{"formula": "monoclinic HfO2", "sg": "P21/c", "case": "nearest-neighbor Zr_Hf–H_i pair, overall spin moment 1 μB when the defect charge is 0, 0 μB when it is -1, metastable arrangement when it is -1", "xc": "HISS + one-dimensional multiphonon theory with HSE06 coupling", "remark": "one charge is never the lowest (negative U); a lower electronic state was found; near or past the s-wave limit, so it only shows fast capture; such values missed their lab check badly, and real capture can be far faster", "direct nonradiative multiphonon electron capture cross section at T = 300 K, initial charge state 0 [cm²]": 4.5e-16}